Crystal, Space group, Method, Result
V4WIr5, "P4/mmm, No. 123", r2SCAN, magnetisation 0.14 T; spin polarisation at Fermi level -1 %
Li4CuTaO6, "C2, No. 5", r2SCAN, hole mass (at 6° from a) 7.6 m_e; hole mass (along b) 8.6 m_e; hole mass (at 6° from the normal to the ab plane) 28 m_e
Ni2AuIn2, P4/mbm, r2SCAN, volume 16.0 Å³/atom
MgCdTe2, Amm2, r²SCAN+rVV10, "electrons per atom (filled shells, Cd 4d) 10; band centre from the valence band top (filled shells, Cd 4d) -8.24 eV; electrons per atom (filled shells, Te 5s) 1.9; band centre from the valence band top (filled shells, Te 5s) -10.47 eV; electrons per atom (filled shells, Te 5p) 5.1; band centre from the valence band top (filled shells, Te 5p) -1.77 eV"
Sc2MgIr3, "Cmmm, No. 65", r2SCAN, mean Bader charge (Sc) 1.62 e; mean Bader charge (Mg) 1.62 e; mean Bader charge (Ir) -1.62 e
MoNi2Pt5, Pbam, r2SCAN, calculated band gap 0.00 eV
Ca2TaPt4Ga3, "P-4m2, No. 115", r2SCAN, permittivity at 633 nm (ε1) -4.0; permittivity at 633 nm (ε2) 25
CePm2PN5, "I4/mcm, No. 140", r2SCAN, hole mass (in the ab plane) 0.88 m_e; hole mass (along c) 0.68 m_e